Calculated properties

When CaWO4 (P2/c) is calculated with r²SCAN, the cv at 298 K is 0.387 kJ/(kg K).